Si (silicon), Zn_Si-Al_Si pair, charge 0, spin 1/2, about Cs symmetry, nucleus: Si with 3 Si at 2.32 to 2.37 Å and 1 Zn at 2.39 Å, with the most spin, mean of 2 alike | PBEsol on HSE06 geometries (remark: the cell is far too small for this state) | net spin on the atom (in its Voronoi cell): 0.076 electrons